Simulation summary

Cd6Zn3HgSe2Te8 (space group C2) | r2SCAN | mean distance from Hg to its 4 nearest neighbours: 2.834 Å | mean distance from Zn to its 4 nearest neighbours: 2.665 Å
AgHgAsS3 (space group Cc) | r2SCAN | mean distance from Hg to its 4 nearest neighbours: 2.643 Å
Mg2Cd2Zn3HgTe8 (space group Cm) | r2SCAN | mean distance from Hg to its 4 nearest neighbours: 2.838 Å | mean distance from Zn to its 4 nearest neighbours: 2.673 Å